Calculated properties

Formula & Symmetry & System & Functional & Remark & Result & expt. \\
\hline
monoclinic Bi2 Sb4 Se3 Te6 & No. 12 & 2D form, 2 monolayers & r2SCAN & - & electron effective mass 0.10 electron masses & - \\
tetragonal hafnium tungsten oxide HfWO$_{4}$ & No. 123 & lanthanum replacing hafnium, site fraction 1/4 & PBEsol & - & lattice constant a 3.575 Å; lattice constant c 4.947 Å; mean distance from the doped site to its 8 nearest neighbours 2.379 Å; change in volume per atom 3.804 % & - \\
orthorhombic scandium indium nitride ScInN$_{2}$ & No. 25 & - & PBEsol & - & mean electronic relative permittivity 9.595; long-wavelength refractive index (mean over directions) 3.098 & - \\
HfZrZn & I4mm & - & PBEsol & - & volume 19.4 Å³ per atom & - \\
MnAu2 & I4/mmm & - & PBEsol & - & volume 16.0 Å³ per atom & - \\
w-BN & P63mc & (11-20) surface, 6.4 Å film & PBE & - & mean distance to the nearest neighbour 1.496 Å; distance between the film's outermost nuclei 5.030 Å; shortest distance between two atoms 1.417 Å & - \\
tetragonal indium aluminum phosphide In$_{4}$AlP$_{5}$ & No. 82 & (100) face, 18.5 Å thick film & PBE & - & mean distance to the nearest neighbour 2.489 Å; distance between the film's outermost nuclei 18.69 Å; shortest distance between two atoms 2.302 Å & - \\
LuIn3 & Pm-3m & - & PBE & doubtful & mean Fermi velocity 7.240 10⁵ m/s & - \\
zinc-blende SiGe & F-43m & (110) surface, 9.8 Å film, hydrogen-capped & WC & - & electron affinity 3.40 eV & - \\
orthorhombic gallium aluminum nitride GaAlN$_{2}$ & No. 31 & - & PBEsol & - & lattice constant a 3.148 Å; lattice constant b 5.451 Å; lattice constant c 5.096 Å & - \\
SrHfCu10 & P6/mmm & neutral Cu vacancy (site 3 of 3), 36-atom cell, from the pure elements & r2SCAN & - & formation energy 0.15 eV & - \\
hexagonal sodium lithium sulfide Na$_{3}$LiS$_{4}$ & No. 187 & - & SevenNet-l3i5 (machine-learned potential) & - & lowest optical phonon at the zone centre (negative if imaginary) -43.80 cm⁻¹ & - \\
delafossite PdCoO$_{2}$ & No. 166 & (11-20) face, 4.2 Å thick film & PBEsol & - & mean distance to the nearest neighbour 1.858 Å; distance between the film's outermost nuclei 2.758 Å; shortest distance between two atoms 1.813 Å & - \\
monoclinic hafnium tantalum carbide Hf$_{2}$Ta$_{3}$C$_{5}$ & No. 12 & neutral tantalum vacancy (site 2 of 2), simulation box of 30 atoms & PBE & - & density of states within about 0.4 eV of the Fermi level 0.217 states/eV per atom & - \\
mohite (dicopper tin trisulfide) & - & (010) face, 17.1 Å thick film & PBEsol & doubtful: the gap is so narrow that the bands may be crossed or inverted & calculated band gap 0.05 eV & - \\
tetragonal ruthenium cobalt silicide RuCoSi$_{2}$ & No. 123 & (110) face, 6.1 Å thick film & vdW-DF-cx & - & density of states within about 0.2 eV of the Fermi level 0.397 states/eV per atom & - \\
trigonal cobalt nickel silicide Co$_{2}$NiSi$_{6}$ & No. 164 & (11-20) face, 7.5 Å thick film & PBEsol & doubtful: it includes the strain energy of another functional's geometry & surface energy 1.92 J/m² & - \\
monoclinic Ge3 N8 Si3 & No. 6 & boron replacing silicon (site 1 of 3), site fraction 1/6 & PBE & doubtful & net spin moment of the cell 0.486 μB; largest spin moment on one atom 0.189 μB & - \\
trigonal magnesium zinc oxide MgZnO$_{2}$ & No. 156 & neutral zinc vacancy, 36-atom supercell at +2% (0001) epitaxial strain & PBEsol & - & mean outward shift of the defect site's first shell of neighbours 0.291 Å; largest shift of a host atom 0.565 Å & - \\
rutile molybdenum dioxide & No. 136 & (001) face, 4.0 Å thick film & PBEsol & - & work function 3.27 eV & MoO2 (P21/c): work function 5.9 eV (photoemission spectroscopy) \\
ZrCo6Si5Ge & P6mm & - & WC & - & energy of mixing from ZrCo6Ge6 and ZrCo6Si6 in the P6/mmm structure -8.344 meV/atom & - \\
Co & Fm-3m & (110) surface, 3.7 Å film & PBE & doubtful: it includes the strain energy of another functional's geometry & surface energy 2.50 J/m² & Co (Fm-3m): mean surface energy 2.282 J/m² (high temperature, near melting point) \\
rhombohedral Ge4 Se1 Te3 & No. 160 & - & optB88-vdW & - & shear modulus (Hill average) 22.58 GPa; Young's modulus (Hill average) 56.02 GPa; elastic constant C11 84.86 GPa; elastic constant C12 21.26 GPa; elastic constant C13 23.85 GPa; elastic constant C33 38.34 GPa & - \\
hexagonal S2 Te2 Ti1 W1 & No. 187 & - & PBE+D3(BJ) & - & density of states within about 0.4 eV of the Fermi level 0.624 states/eV per atom; spin polarisation near the Fermi level 10.15 %; largest spin moment on one atom 0.194 μB & - \\
monoclinic hafnium molybdenum tungsten oxide Hf$_{2}$MoWO$_{10}$ & No. 8 & - & CHGNet 0.3.0 (machine-learned potential) & - & highest zone-centre vibration of the computed cell 910.1 cm⁻¹; energy of mixing from HfMoO5 and HfWO5 in the Pm structure -1.603 meV/atom & - \\
high-temperature tetragonal niobium oxyphosphate & - & silicon replacing phosphorus, site fraction 1/4 & PBE & doubtful: it includes the strain energy of another functional's geometry & substitution energy 0.72 eV & - \\
tetragonal intermetallic CoNiAl$_{2}$ & No. 123 & (110) face, 10.2 Å thick film & LDA & - & density of states within about 0.2 eV of the Fermi level 0.612 states/eV per atom; largest spin moment on one atom 0.002 μB & - \\
β-lithium phosphate & No. 31 & fluorine replacing oxygen (site 2 of 3), site fraction 1/16 & r2SCAN & - & lattice constant a 6.061 Å; lattice constant b 5.333 Å; lattice constant c 4.839 Å; mean distance from the doped site to its nearest neighbour 1.780 Å; change in volume per atom 2.691 % & - \\
HfZrO4 & P-4m2 & neutral O vacancy (next to 2 Zr), 24-atom cell, from the pure elements & LDA & doubtful: it includes the strain energy of another functional's geometry & formation energy 6.75 eV & - \\
trigonal intermetallic RuIrCo & No. 156 & - & r2SCAN & - & density of states within about 0.4 eV of the Fermi level 1.027 states/eV per atom; spin polarisation near the Fermi level -21.57 %; largest spin moment on one atom 1.811 μB & - \\
Sn3Ge7 & Cm & Sb substituting for Sn (next to 2 Ge and 2 Sn), 11.1% Sb & PBE & - & density of states within about 0.4 eV of the Fermi level 0.126 states/eV per atom & - \\
fcc indium & - & (311) face, 10.1 Å thick film & LDA & doubtful: it includes the strain energy of another functional's geometry & surface energy 0.53 J/m² & In (I4/mmm): mean surface energy 0.63 J/m² (generally measured just below melting point) \\